| formula | symmetry | case | lab value | method | remark | result |
|---|---|---|---|---|---|---|
| pyrite-type PtN2 | - | Ga dopant on a Pt site, on 1 of 16 sublattice sites | - | DFT (r2SCAN) | - | a 4.822 angstrom; mean distance between the dopant and its 6 nearest neighbours 2.084 angstrom; volume change per atom 0.123 % |
| (110) GaMn2Mo surface | No. 123 | d_slab = 4.2 Å | - | WC | doubtful | electron work function 4.6 eV |
| Mg3ZrIr4 | Im-3m | neutral Ir-on-Zr antisite, 32-atom cell, from the pure elements | - | mBEEF | doubtful: it includes the strain energy of another functional's geometry | formation energy 3.9 eV |
| Al4Co6NiCu | No. 139 | - | - | DFT (PBEsol) | - | magnetic moment 0.3 μB/atom |
| 6H-ZnS | P63mc | Si substituting for S (site 1 of 3), 1 in 24 | undoped ZnS (6H, P63mc): band gap 3.84 eV | HSE12s | doubtful | theoretical maximum bandgap in the neighbourhood of the Fermi energy 1.267 eV; net spin magnetization integrated over the cell 0.500 Bohr magnetons; highest spin magnetic moment among all atomic sites 0.149 Bohr magnetons |
| Sc3Mo4 | I4/mmm | (001) surface, 12.6 Å film | - | hybrid DFT (HSE06) | - | theoretical bandgap energy 0.0 eV |
| AlBiB2O6 | No. 5 | - | - | DFT (r2SCAN) | doubtful: it relaxed to a cell whose proportions differ from the given one's by over 8% | theoretical maximum bandgap in the neighbourhood of the Fermi energy 4.640 eV; theoretical highest occupied to lowest unoccupied eigenvalue gap 4.640 eV |
| (0001) Au2Sb surface | No. 194 | d_slab = 8.6 Å | - | DFT (LDA) | - | electron work function 4.3 eV |
| Mo2WTaN4 | No. 164 | Ti dopant on a Mo site, on 1 of 8 sublattice sites | - | r2SCAN+rVV10 | - | electronic density of states near the Fermi level (within about 0.4 eV) 0.313 states/eV per atom |
| (100) SnAg2Te3 surface | No. 36 | d_slab = 6.7 Å | - | DFT (PBEsol) | - | ionisation energy 5.1 eV |
| KNa2BO3 | Pmmn | Sr substituting for Na, 1 in 8 | - | hybrid DFT (HSE06) | - | theoretical maximum bandgap in the neighbourhood of the Fermi energy 3.893 eV; theoretical highest occupied to lowest unoccupied eigenvalue gap 0.000 eV |
| (110) Zn2RhTi3 surface | No. 99 | d_slab = 6.6 Å | - | BLYP | - | electronic density of states near the Fermi level (within about 0.2 eV) 1.228 states/eV per atom |
| Tl2NaKO2 | No. 8 | - | - | SOGGA | - | direction-averaged optical dielectric constant 5.339; polarization-averaged long-wavelength refractive index 2.311 |
| palladosilicide (Pd2Si) | - | - | - | TPSS | - | electronic density of states near the Fermi level (within about 0.4 eV) 0.217 states/eV per atom |
| (11-20) Ni2HfAs2 surface | No. 164 | d_slab = 5.9 Å | - | DFT (r2SCAN) | - | avg. NN distance rNN 2.353 angstrom; extent of the slab's atomic coordinates along the surface normal 4.297 angstrom; minimum atomic pair distance r_min 2.239 angstrom |
| MoYN3 | No. 40 | - | - | DFT (PBEsol) | - | enthalpy of formation -1.0 eV/atom |
| antiferrodistortive TiSrO3 | - | N dopant on an O site (6-fold site), on 1 of 24 sublattice sites | - | DFT (r2SCAN) | - | a 5.523 angstrom; c lattice constant 7.859 angstrom; mean distance between the dopant and its 2 nearest neighbours 1.957 angstrom; volume change per atom 0.590 % |
| TaSe2 | P-6m2 | Na substituting for Ta (site 3 of 3), 1 in 12 | - | r2SCAN+D3(BJ) | - | substitution energy E_sub 2.0 eV |
| Sr2Sn2Bi | - | (110) film, about 9 Å thick (on the ordered crystal's own axes), with Cd for the outermost Sn | - | DFT (r2SCAN) | - | electron work function 2.7 eV |
| famatinite Cu3SbS4 | - | Bi dopant on a S site, on 1 of 16 sublattice sites | - | DFT (LDA) | - | electronic density of states near the Fermi level (within about 0.4 eV) 0.358 states/eV per atom |
| VMoSeTe3 | No. 12 | two-dimensional crystal, 3L | - | rVV10 | - | energy of cleavage 0.5 J m-2 |
| PdFe2B2 | No. 127 | - | - | DFT (r2SCAN) | - | magnetic moment 1.0 μB/atom |
| InPt6Cr | No. 123 | Sn dopant on an In site, on 1 of 4 sublattice sites | - | DFT (r2SCAN) | - | substitution energy E_sub 0.3 eV |
| ZnCu4La5 | No. 123 | - | - | DFT (r2SCAN) | - | theoretical bandgap energy 0.0 eV |